First-principles data

Q: What does transition-state theory on r2SCAN+rVV10 give for the reaction MoO2Cl2 → MoO2Cl* + Cl* (with one of the surface's O pulled off it and onto the Mo in the product's settled form) on a-HfO2 surface covered with fluorine at 6.7 atoms/nm² (1.19 nm² cell, gas at 10 Pa) (remark: this method missed its lab check on sticking probabilities; includes a rearrangement of the surface; one patch of a glass that a learned potential made; the slab has a lower form)?
A: The Arrhenius activation energy at 250 °C, relative to the adsorbed state is 0.57 eV, the log10 of the frequency factor for reaction of the adsorbed molecule in s⁻¹ at 250 °C is 12.9, the log10 k_fwd (k_fwd in s⁻¹, adsorbed reactant) at 250 °C is 7.5 and the log10(r_fwd / s⁻¹) per site at 250 °C, reverse reaction neglected is 4.2.

Task: estimate the transition-state theory on rev-vdW-DF2//r2SCAN+rVV10 result for the reaction Ru(acac)(CO)2* + H2 → RuH(CO)2* + Hacac on amorphous SiO2 with 4.1 OH per nm², carrying the product of O-H* + Ru(acac)2(CO)2 → O-Ru(acac)(CO)2* + Hacac (1.45 nm² cell, gas at 10 Pa) (remark: not checked against measurements; one patch of a glass that a learned potential made; the precursor's own reaction is doubtful; the slab has a lower form).
Answer: Arrhenius activation energy at 250 °C, relative to the adsorbed state 0.75 eV, log10 k_fwd (k_fwd in s⁻¹, adsorbed reactant) at 250 °C 5.0, common logarithm of the rate coefficient for the reverse process (per second) at 250 °C 4.3, Ea for desorption of the gaseous product (Arrhenius, 250 °C) 1.38 eV, log10 k_des (k_des in s⁻¹) for the gaseous product at 250 °C 5.1 and lg of the reactive collision probability at the surface at 250 °C -5.2

Q: What does transition-state theory on r2SCAN+rVV10 give for the reaction Ru(EtCp)2 → C14H17Ru* + H* (by C-H scission, on the surface's metal atoms; Ru(EtCp)2 = bis(ethylcyclopentadienyl)ruthenium) at a full inhibitor layer of butanethiol (bound by BuSH → C4H9S* + ½ H2; 5.7 per nm²), less one molecule per cell, on Ru(0001), with a quarter layer of O in hcp hollows (2×2) (1.76 nm² cell, gas at 10 Pa) (remark: not checked against measurements; an unconfirmed saddle; the reference layer relaxed to a lower form; with estimated vibrations)?
A: The Arrhenius activation energy at 250 °C, relative to the adsorbed state is 1.45 eV, the log10 of the frequency factor for reaction of the adsorbed molecule in s⁻¹ at 250 °C is 14.1, the log10 k_fwd (k_fwd in s⁻¹, adsorbed reactant) at 250 °C is 0.1 and the lg of the reactive collision probability at the surface at 250 °C is -13.5.

Q: What does transition-state theory on r2SCAN+rVV10 give for the reaction C4H3S* + H2 → thiophene + H* at a full inhibitor layer of thiophene (bound by thiophene → C4H3S* + ½ H2; 3.9 per nm²) on bare TiN(100) (1.78 nm² cell, gas at 10 Pa) (remark: this method missed its lab check on layers' densities and losses)?
A: The Arrhenius activation energy at 250 °C, relative to the adsorbed state is 0.56 eV, the log10 of the frequency factor for reaction of the adsorbed molecule in s⁻¹ at 250 °C is 11.8, the log10 k_fwd (k_fwd in s⁻¹, adsorbed reactant) at 250 °C is 6.4, the common logarithm of the rate coefficient for the reverse process (per second) at 250 °C is 7.3 and the lg of the reactive collision probability at the surface at 250 °C is -7.2.

Q: What does transition-state theory on rev-vdW-DF2//r2SCAN+rVV10 give for the reaction MoO2Cl2 → MoO2Cl2* (between the inhibitors) at a full inhibitor layer of butanethiol (bound by BuSH → C4H9S* + ½ H2; 6.1 per nm²), less one molecule per cell, on W (110), bare (1.48 nm² cell, gas at 10 Pa) (remark: not checked against measurements; from a constrained structure, not a true saddle; the adsorbed precursor is ionized, so this holds only at about one per cell; the inhibitors move aside, over an unknown barrier; the reference layer relaxed to a lower form; the top may be a constrained point on the way into the layer; with estimated vibrations)?
A: The Arrhenius activation energy at 400 °C, relative to the adsorbed state is 0.37 eV and the log10 k_fwd (k_fwd in s⁻¹, adsorbed reactant) at 400 °C is 9.4.

Task: estimate the transition-state theory on optB88-vdW//r2SCAN+rVV10 result for the reaction Rh(acac)3 → C15H20O6Rh* + H* (by C-H scission; Rh(acac)3 = tris(acetylacetonato)rhodium) on Cu (111), bare (1.48 nm² cell, gas at 10 Pa) (remark: r2SCAN+rVV10 missed its lab check on sticking probabilities; a lower, reacted state exists).
Answer: Arrhenius activation energy at 250 °C, relative to the adsorbed state 0.86 eV, log10 k_fwd (k_fwd in s⁻¹, adsorbed reactant) at 250 °C 4.0, common logarithm of the rate coefficient for the reverse process (per second) at 250 °C 6.4 and lg of the reactive collision probability at the surface at 250 °C -8.0

Q: What does transition-state theory on HSE06-D3(BJ)//r2SCAN+rVV10 give for the reaction N-H* + MoO2Cl2 → N-MoO2Cl* + HCl on Si(100)-(2×1), with one NH2 and one H on each dimer, and every NH2 on the same side of the row (1.18 nm² cell, gas at 10 Pa) (remark: r2SCAN+rVV10 missed its lab check on sticking probabilities)?
A: The Arrhenius activation energy at 250 °C, relative to the adsorbed state is 0.41 eV, the log10 k_fwd (k_fwd in s⁻¹, adsorbed reactant) at 250 °C is 8.9 and the lg of the reactive collision probability at the surface at 250 °C is -0.1.

Q: What does transition-state theory on r2SCAN+rVV10 give for the reaction Cl* + Hf(NEtMe)4 → NEtMe* + HfCl(NEtMe)3 (Hf(NEtMe)4 = tetrakis(ethylmethylamido)hafnium) on β-Si3N4(0001) with 6.0 Cl and 6.0 NH per nm² (1.50 nm² cell, gas at 10 Pa) (remark: this method missed its lab check on sticking probabilities)?
A: The Arrhenius activation energy at 250 °C, relative to the adsorbed state is 2.47 eV, the log10 of the frequency factor for reaction of the adsorbed molecule in s⁻¹ at 250 °C is 8.3, the log10 k_fwd (k_fwd in s⁻¹, adsorbed reactant) at 250 °C is -15.5, the common logarithm of the rate coefficient for the reverse process (per second) at 250 °C is -21.6 and the lg of the reactive collision probability at the surface at 250 °C is -28.7.